Neutral nitrogen in an interstitial position (N_i) in Ta3WS7Se in Cm (supercell of 36 atoms) was studied in r2SCAN, where its electronic DOS in a window of about ±0.4 eV centered on the Fermi energy equals 0.411 states/eV per atom.
Within r2SCAN+SOC, a hafnium-for-titanium substitution (Hf_Ti) (14-fold site) in Ti2Sn in P6_3/mmc (1-in-24 replacement) is found to have an electronic DOS in a window of about ±0.4 eV centered on the Fermi energy of 0.766 states/eV per atom.
A lead-for-tin substitution (Pb_Sn) in In3Sn in P4/mmm (1-in-8 replacement) was studied in PBEsol, where its electronic DOS in a window of about ±0.4 eV centered on the Fermi energy equals 0.483 states/eV per atom.
A neutral vacancy on the germanium sublattice (V_Ge) in LaTiGe3 in P6_3/mmc (supercell of 30 atoms) was studied in PBEsol, where its electronic DOS in a window of about ±0.4 eV centered on the Fermi energy equals 0.429 states/eV per atom.
Within HISS, Ti2PSb in P6_3/mmc is found to have an electronic DOS in a window of about ±0.4 eV centered on the Fermi energy of 0.302 states/eV per atom.
Within r2SCAN+rVV10, Ti2Mn2Ir2ZnAl in P-4m2 (remark: doubtful) is found to have an electronic DOS in a window of about ±0.4 eV centered on the Fermi energy of 0.727 states/eV per atom, a spin polarization near the Fermi level of -26.88 % and a largest on-site spin moment of 3.664 μB.
Within r2SCAN+SOC, a gallium-for-platinum substitution (Ga_Pt) in Y4PtAl3 in Pmm2 (1-in-4 replacement) is found to have an electronic DOS in a window of about ±0.4 eV centered on the Fermi energy of 0.777 states/eV per atom.
Within HSE06, V3Mo2Al in P4/mmm is found to have an electronic DOS in a window of about ±0.4 eV centered on the Fermi energy of 0.541 states/eV per atom.
Within vdW-DF-cx, Os3O6BrCl5 in Fmm2 (remark: doubtful: the average over energy may be far from the value at the Fermi level itself, and can even change the other way) is found to have an electronic DOS in a window of about ±0.4 eV centered on the Fermi energy of 0.655 states/eV per atom.
Within r2SCAN, a neutral vacancy on the cobalt sublattice (V_Co) (site 3 of 3) in Hf2ZrCo9 in C2/m (supercell of 36 atoms) is found to have an electronic DOS in a window of about ±0.4 eV centered on the Fermi energy of 0.996 states/eV per atom, a spin polarization near the Fermi level of -47.19 %, a total magnetic moment per cell of 32.49 μB and a largest on-site spin moment of 1.868 μB.
A neutral C interstitial in NiAg2Cu5 in Pmmm (32-atom cell) was studied in LDA (VWN), where its electronic DOS in a window of about ±0.4 eV centered on the Fermi energy equals 0.373 states/eV per atom.
A neutral vacancy on the indium sublattice (V_In) (10-fold site) in Sr2In3 in Fdd2 (supercell of 30 atoms) was studied in optB88-vdW, where its electronic DOS in a window of about ±0.4 eV centered on the Fermi energy equals 0.585 states/eV per atom.
Within r2SCAN+SOC, a tellurium-for-selenium substitution (Te_Se) in Hf4AlC2Se in P-6m2 (1-in-4 replacement) is found to have an electronic DOS in a window of about ±0.4 eV centered on the Fermi energy of 0.230 states/eV per atom.
A copper-for-nickel substitution (Cu_Ni) in Cu3Au-type MnNi3 (1-in-24 replacement) was studied in r2SCAN, where its electronic DOS in a window of about ±0.4 eV centered on the Fermi energy equals 0.646 states/eV per atom, its spin polarization near the Fermi level equals -28.40 %, its total magnetic moment per cell equals 44.01 μB and its largest on-site spin moment equals 3.635 μB.
BaCu2O3 in Cmmm was studied in HSE06, where its electronic DOS in a window of about ±0.4 eV centered on the Fermi energy equals 0.238 states/eV per atom.
Within HSE06, a sulfur-for-oxygen substitution (S_O) in A-site-ordered perovskite LaRu4Cu3O12 (1-in-24 replacement) (remark: doubtful: the cell isn't fully relaxed) is found to have an electronic DOS in a window of about ±0.4 eV centered on the Fermi energy of 0.323 states/eV per atom.
Within HSE06, an aluminum-for-tin substitution (Al_Sn) (next to 1 Pt and 1 Sn) in Sr3PtSn3 in P-1 (1-in-12 replacement) is found to have an electronic DOS in a window of about ±0.4 eV centered on the Fermi energy of 0.356 states/eV per atom.
Sr3Rh8B6 in Fmmm was studied in mBEEF, where its electronic DOS in a window of about ±0.4 eV centered on the Fermi energy equals 0.258 states/eV per atom.
Neutral antisite gold on the platinum sublattice (Au_Pt) in PtAu4 in I4/m (supercell of 30 atoms) was studied in OFR2, where its electronic DOS in a window of about ±0.4 eV centered on the Fermi energy equals 0.335 states/eV per atom.
Within r2SCAN, Fe5Co2Ni in Pm is found to have an electronic DOS in a window of about ±0.4 eV centered on the Fermi energy of 0.601 states/eV per atom, a spin polarization near the Fermi level of -55.93 % and a largest on-site spin moment of 2.905 μB.
HfNbSn2S8 in P3m1 was studied in r2SCAN, where its electronic DOS in a window of about ±0.4 eV centered on the Fermi energy equals 0.189 states/eV per atom.
A neutral vacancy on the iridium sublattice (V_Ir) in HfIr2Zn in Fm-3m (supercell of 32 atoms) was studied in mBEEF, where its electronic DOS in a window of about ±0.4 eV centered on the Fermi energy equals 0.254 states/eV per atom.
Neutral antisite cobalt on the tin sublattice (Co_Sn) (next to 2 Ag, 1 Au, 3 Co and 3 Sn) in Co2AuAgSn4 in P2/m (supercell of 32 atoms) was studied in r2SCAN+rVV10 (remark: doubtful: the cells may be in different spin or electronic states, so their differences needn't come from the stated change), where its electronic DOS in a window of about ±0.4 eV centered on the Fermi energy equals 0.580 states/eV per atom, its spin polarization near the Fermi level equals -7.16 % and its total magnetic moment per cell equals 4.096 μB.
Within PBEsol, Ti6Mo2Al3Co in Cmmm is found to have an electronic DOS in a window of about ±0.4 eV centered on the Fermi energy of 0.688 states/eV per atom, a spin polarization near the Fermi level of 5.71 %, a largest on-site spin moment of 0.343 μB and a ΔE_mix vs. Cmmm Ti3MoAl2 and Cmmm Ti3MoCo2 of 11.17 meV per atom.